{"compound": "copper (111) surface, bare before adsorption, with 9.1 × 10¹⁴ Cl atoms/cm² adsorbed", "system": "removal of one surface atom as CuCl2(g), cell area 0.66 nm²", "method": "r2SCAN+rVV10", "remark": "not checked against measurements; an upper bound", "removal energy of the most easily removed site found, with surface species providing any ligands [eV]": 2.30}
{"compound": "aluminum (110) surface, bare before adsorption, with 2.2 × 10¹⁴ O atoms/cm² adsorbed", "system": "removal of one surface atom as AlO(g), cell area 0.90 nm²", "method": "r2SCAN+rVV10", "remark": "not checked against measurements; an upper bound", "removal energy of the most easily removed site found, with surface species providing any ligands [eV]": 5.71}
{"compound": "pristine a-InGaZnO4 after adsorption of 6.9 H/nm²", "system": "removal of one surface atom as H2O(g), cell area 1.16 nm²", "method": "rev-vdW-DF2//r2SCAN+rVV10", "remark": "not checked against measurements; a rebuilt layer, which a real surface needn't reach; an upper bound; one patch of a glass that a learned potential made", "removal energy of the most easily removed site found, with surface species providing any ligands [eV]": 0.84}
{"compound": "clean p(2×2)-reconstructed Ge(100) surface with asymmetric (buckled) dimers after uptake of 6.3 O atoms/nm²", "system": "removal of one surface atom as Ge(g), cell area 1.28 nm²", "method": "rev-vdW-DF2//r2SCAN+rVV10", "remark": "not checked against measurements; a rebuilt layer, which a real surface needn't reach; an upper bound", "removal energy of the most easily removed site found, with surface species providing any ligands [eV]": 4.64}
{"compound": "RuAl(110) surface carrying 8.0 adsorbed sulfur atoms per nm², with no adsorbates beforehand", "system": "removal of one surface atom as Ru(g), cell area 1.00 nm²", "method": "r2SCAN+rVV10", "remark": "not checked against measurements; an upper bound; r2SCAN+rVV10's magnetism here may be an artefact", "removal energy of the most easily removed site found, with surface species providing any ligands [eV]": 8.47}
{"compound": "rearranged fluorinated m-ZrO2(-111) with surface F, after HF adsorption to a coverage of 0.8 nm⁻²", "system": "removal of one surface atom as ZrF4(g), cell area 1.33 nm²", "method": "HSE06//r2SCAN+rVV10", "remark": "not checked against measurements; a rebuilt layer, which a real surface needn't reach; an upper bound", "removal energy of the most easily removed site found, with surface species providing any ligands [eV]": 1.47}
{"compound": "initially bare Si0.5Ge0.5(100), with buckled dimers (p(2×2)), after adsorbing 6.5 HCl per nm²", "system": "removal of one surface atom as GeCl4(g), 1.23 nm² cell", "method": "RPBE//r2SCAN+rVV10", "remark": "not checked against measurements; a rebuilt layer, which a real surface needn't reach; an upper bound; one random arrangement of the alloy", "removal energy of the most easily removed site found, with surface species providing any ligands [eV]": 3.19}
{"compound": "initially bare rutile TiO2(110), after replacing 7.8 O per nm² by 2 F each", "system": "removal of one surface atom as TiF4(g), 1.15 nm² cell", "method": "RPBE//r2SCAN+rVV10", "remark": "not checked against measurements; a rebuilt layer, which a real surface needn't reach; an upper bound; sensitive to the slab's thickness", "removal energy of the most easily removed site found, with surface species providing any ligands [eV]": 1.27}
{"compound": "AlN(10-10), with one F on each top Al and one H on each top N, after adsorbing 1.1 HF per nm²", "system": "removal of one surface atom as AlF3(g), 0.93 nm² cell", "method": "RPBE//r2SCAN+rVV10", "remark": "not checked against measurements; an upper bound", "removal energy of the most easily removed site found, with surface species providing any ligands [eV]": 2.84}
{"compound": "initially bare cubic TaN(100), after replacing 1.3 N per nm² by O", "system": "removal of one surface atom as NO(g), cell area 0.77 nm²", "method": "rev-vdW-DF2//r2SCAN+rVV10", "remark": "not checked against measurements; a rebuilt layer, which a real surface needn't reach; an upper bound; r2SCAN+rVV10's magnetism here may be an artefact; the starting surface has a lower form", "removal energy of the most easily removed site found, with surface species providing any ligands [eV]": 7.43}
{"compound": "HF-exposed a-HfO2 (initially 6.7 OH/nm²), HF uptake 3.3 nm⁻²", "system": "removal of one surface atom as HfF4(g), cell area 1.20 nm²", "method": "rev-vdW-DF2//r2SCAN+rVV10", "remark": "not checked against measurements; a rebuilt layer, which a real surface needn't reach; an upper bound; one patch of a glass that a learned potential made", "removal energy of the most easily removed site found, with surface species providing any ligands [eV]": 4.37}
{"compound": "gold (100) surface, bare before adsorption, with 3.0 × 10¹⁴ Br atoms/cm² adsorbed", "system": "removal of one surface atom as Au(g), cell area 1.34 nm²", "method": "RPBE//r2SCAN+rVV10", "remark": "not checked against measurements; an upper bound", "removal energy of the most easily removed site found, with surface species providing any ligands [eV]": 2.52}
{"compound": "NiAl(110) surface carrying 8.7 adsorbed bromine atoms per nm², with no adsorbates beforehand", "system": "removal of one surface atom as AlBr3(g), cell area 0.92 nm²", "method": "rev-vdW-DF2//r2SCAN+rVV10", "remark": "not checked against measurements; an upper bound", "removal energy of the most easily removed site found, with surface species providing any ligands [eV]": 2.17}
{"compound": "O-adsorbed monolayer MoS2 at a coverage of 5.7 O nm⁻²", "system": "removal of one surface atom as SO2(g), cell area 1.40 nm²", "method": "RPBE//r2SCAN+rVV10", "remark": "not checked against measurements; a rebuilt layer, which a real surface needn't reach; an upper bound", "removal energy of the most easily removed site found, with surface species providing any ligands [eV]": 0.64}
{"compound": "HF adsorbed on clean Si(100)-p(2×2) with tilted dimers, 5.1 molecules nm⁻²", "system": "removal of one surface atom as SiF2(g), cell area 1.18 nm²", "method": "rev-vdW-DF2//r2SCAN+rVV10", "remark": "not checked against measurements; a rebuilt layer, which a real surface needn't reach; an upper bound", "removal energy of the most easily removed site found, with surface species providing any ligands [eV]": 2.66}
{"compound": "initially clean amorphous Al2O3 after adsorption of 9.9 HF/nm²", "system": "removal of one surface atom as H2O(g), cell area 1.11 nm²", "method": "r2SCAN+rVV10", "remark": "not checked against measurements; a rebuilt layer, which a real surface needn't reach; an upper bound; one patch of a glass that a learned potential made; the slab may be too thin", "removal energy of the most easily removed site found, with surface species providing any ligands [eV]": 1.02}
{"compound": "rearranged form of fluorinated wurtzite ZnO(10-10), with F, after adsorbing 4.5 HF per nm²", "system": "removal of one surface atom as H2O(g), 1.34 nm² cell", "method": "r2SCAN+rVV10", "remark": "not checked against measurements; a rebuilt layer, which a real surface needn't reach; an upper bound", "removal energy of the most easily removed site found, with surface species providing any ligands [eV]": 1.54}
{"compound": "fluorinated rutile SnO2(110), with 4.7 terminal F and 4.7 bridging F per nm², after adsorbing 1.6 HF per nm²", "system": "removal of one surface atom as SnF4(g), 1.29 nm² cell", "method": "rev-vdW-DF2//r2SCAN+rVV10", "remark": "not checked against measurements; an upper bound; sensitive to the slab's thickness", "removal energy of the most easily removed site found, with surface species providing any ligands [eV]": 3.23}
{"compound": "initially bare NiSi(010), in the setting Pnma, whose b is the shortest axis, after adsorbing 3.5 Cl per nm²", "system": "removal of one surface atom as NiCl2(g), 1.13 nm² cell", "method": "r2SCAN+rVV10", "remark": "not checked against measurements; an upper bound; the starting surface has a lower form", "removal energy of the most easily removed site found, with surface species providing any ligands [eV]": 4.88}
{"compound": "initially bare Ir(111), after adsorbing 11.8 Cl per nm²", "system": "removal of one surface atom as IrCl2(g), 0.76 nm² cell", "method": "r2SCAN+rVV10", "remark": "not checked against measurements; a rebuilt layer, which a real surface needn't reach; an upper bound", "removal energy of the most easily removed site found, with surface species providing any ligands [eV]": 3.07}
{"compound": "hydroxylated α-quartz SiO2(0001) (9.7 geminal silanols/nm²) after adsorption of 0.7 HCl/nm²", "system": "removal of one surface atom as H2O(g), cell area 1.44 nm²", "method": "HSE06//r2SCAN+rVV10", "remark": "not checked against measurements; an upper bound", "removal energy of the most easily removed site found, with surface species providing any ligands [eV]": 0.74}
{"compound": "tungsten (110) surface, bare before adsorption, with 28.3 × 10¹⁴ O atoms/cm² adsorbed", "system": "removal of one surface atom as WO(g), cell area 0.85 nm²", "method": "rev-vdW-DF2//r2SCAN+rVV10", "remark": "not checked against measurements; a rebuilt layer, which a real surface needn't reach; an upper bound", "removal energy of the most easily removed site found, with surface species providing any ligands [eV]": 10.31}
{"compound": "rearranged form of fluorinated β-Ga2O3(010), with terminal F and bridging F, after adsorbing 1.5 HF per nm²", "system": "removal of one surface atom as H2O(g), 1.37 nm² cell", "method": "rev-vdW-DF2//r2SCAN+rVV10", "remark": "not checked against measurements; a rebuilt layer, which a real surface needn't reach; an upper bound", "removal energy of the most easily removed site found, with surface species providing any ligands [eV]": 1.57}
{"compound": "rearranged form of amorphous Si3N4 with NH2 and NH, after adsorbing 5.2 HF per nm²", "system": "removal of one surface atom as NH3(g), 1.16 nm² cell", "method": "RPBE//r2SCAN+rVV10", "remark": "not checked against measurements; a rebuilt layer, which a real surface needn't reach; an upper bound; one patch of a glass that a learned potential made", "removal energy of the most easily removed site found, with surface species providing any ligands [eV]": 0.11}